Simulation summary

Formula; System; Theory; Remark; Thermodynamically stable charge state [e]
an extra Sc atom in organosilicate glass (SiCOH) with one methyl group to three Si; Fermi level at mid-gap; r2SCAN meta-GGA; "not checked against measurements; the glass is a bond-switching model; a higher charge may be more stable"; 1